Calculated properties

When Sr3Zr3Mg2 (P-4m2) is calculated with PBE, the density of states within about 0.4 eV of the Fermi level is 1.310 states/eV per atom.